Relaxed structures from a DFT study of the gas-phase ligand exchange Sn(C2H5)2(CH3)2 + Zn(C2H5)2 → Sn(C2H5)3(CH3) + Zn(C2H5)(CH3)

They can include metastable forms and fragments. Learned potentials proposed many of the starting structures.

A free molecule (6 C, 16 H and 1 Sn atoms, singlet), relaxed in ωB97X-D3(BJ):
23
pbc="F F F"
Sn -0.358 -0.107 0.589
C -0.248 1.728 -0.512
H -0.775 1.592 -1.471
H -0.806 2.502 0.04
C 1.2 2.168 -0.75
H 1.764 1.411 -1.319
H 1.262 3.114 -1.315
H 1.737 2.322 0.201
C 0.83 -1.556 -0.45
H 0.736 -2.524 0.069
H 1.89 -1.263 -0.365
C 0.422 -1.686 -1.92
H 0.53 -0.728 -2.455
H 1.03 -2.432 -2.459
H -0.633 -1.992 -2.021
C 0.407 0.204 2.56
H 0.41 -0.737 3.13
H 1.438 0.586 2.522
H -0.21 0.935 3.105
C -2.381 -0.791 0.692
H -2.777 -0.987 -0.316
H -3.023 -0.037 1.172
H -2.446 -1.721 1.275

A free molecule (7 C, 18 H and 1 Sn atoms, singlet), relaxed in ωB97X-D3(BJ):
26
pbc="F F F"
Sn -0.115 -0.252 -0.396
C 1.697 -1.372 -0.167
H 2.499 -0.679 0.135
H 1.989 -1.771 -1.153
C 1.549 -2.504 0.854
H 2.478 -3.088 0.97
H 0.754 -3.212 0.561
H 1.281 -2.115 1.851
C 0.199 1.516 -1.566
H 1.084 2.041 -1.172
H 0.452 1.214 -2.596
C -1.025 2.437 -1.556
H -0.869 3.346 -2.162
H -1.274 2.765 -0.533
H -1.918 1.928 -1.956
C -0.771 0.35 1.553
H -0.982 -0.554 2.147
H -1.731 0.883 1.452
C 0.268 1.231 2.253
H 0.476 2.147 1.675
H -0.058 1.547 3.258
H 1.229 0.703 2.373
C -1.601 -1.474 -1.329
H -1.272 -1.786 -2.332
H -1.793 -2.378 -0.732
H -2.548 -0.924 -1.432

The reactants' complex (10 C, 26 H, 1 Sn and 1 Zn atoms, singlet), relaxed in ωB97X-D3(BJ):
38
pbc="F F F"
Sn 0.905 -0.97 0.231
C 1.473 0.798 -0.853
H 0.832 0.905 -1.741
H 1.309 1.69 -0.227
C 2.949 0.715 -1.26
H 3.139 -0.149 -1.916
H 3.279 1.617 -1.802
H 3.606 0.605 -0.381
C 1.642 -2.616 -0.923
H 1.389 -3.548 -0.392
H 2.743 -2.567 -0.952
C 1.06 -2.625 -2.34
H 1.317 -1.703 -2.889
H 1.429 -3.474 -2.94
H -0.04 -2.692 -2.324
C 1.818 -0.962 2.159
H 1.767 -1.965 2.609
H 2.877 -0.675 2.078
H 1.316 -0.252 2.831
C -1.207 -1.303 0.403
H -1.71 -1.177 -0.566
H -1.696 -0.657 1.147
H -1.353 -2.344 0.732
Zn -1.29 1.76 0.286
C -2.131 1.606 -1.475
H -1.574 0.862 -2.073
H -2.005 2.564 -2.013
C -3.621 1.228 -1.434
H -3.786 0.259 -0.933
H -4.219 1.975 -0.885
H -4.063 1.145 -2.443
C -0.562 2.099 2.076
H -0.645 3.188 2.251
H 0.523 1.893 2.076
C -1.232 1.346 3.236
H -2.315 1.55 3.29
H -0.805 1.621 4.217
H -1.12 0.253 3.138
